First-principles data

PtHfTe4 (Pmn21) was studied in r²SCAN+D4, where its net spin moment equals 0.00 μ_B/atom.
Within DFT-r2SCAN, CuLaBaS3 (Cmcm) is found to have a bulk modulus K of 50 GPa.
Ag3Tb2CsSe5 (Cmcm) was studied in r²SCAN+rVV10, where its calculated density equals 6.78 g/cc and its energy above the lowest-energy combination of other phases equals -22 meV per atom.
Within r²SCAN+rVV10, Ti5Rh6In (P2/m) is found to have a shear modulus of 74 GPa and a tensile modulus of 199 GPa.
Within r²SCAN+rVV10, SnHg3Li3 (R3m) is found to have a shear modulus of 14 GPa and a tensile modulus of 37 GPa.
Within DFT-r2SCAN, trirutile CoSb2O6 is found to have a shear modulus of 98 GPa and a tensile modulus of 252 GPa.
Within HSE06, of the electrons alone, at long wavelengths, Ca2V3O8 (C2/m) is found to have a n of 2.073 and a double refraction of 0.384.
Within DFT-r2SCAN, BaVTeO6 (P-31c) is found to have a shear modulus of 41 GPa and a tensile modulus of 108 GPa.